Calculated properties

## a-Ta<sub>2</sub>O<sub>5</sub> (4.7 OH/nm²), reaction Ru(tmm)(CO)3 → Ru(tmm)(CO)2* + CO (Ru(tmm)(CO)3 = tricarbonyl(trimethylenemethane)ruthenium) at a full inhibitor layer of trimethoxy(propyl)silane (bound by Si(nPr)(OMe)3 + H* → SiC5H13O2* + CH4O; 1.6 per nm²), less one molecule per cell,, A = 1.27 nm², P = 10 Pa
transition-state theory on rev-vdW-DF2//r²SCAN+rVV10 results
remark: not checked against measurements; an unconfirmed saddle; one patch of a glass that a learned potential made; the slab has a lower form; with estimated vibrations
common logarithm of the net per-site reaction rate in s⁻¹ at 150 °C, competition from other reactions ignored: -13.8
common logarithm of the net per-site reaction rate in s⁻¹ at 250 °C, competition from other reactions ignored: -11.3
common logarithm of the net per-site reaction rate in s⁻¹ at 350 °C, competition from other reactions ignored: -9.6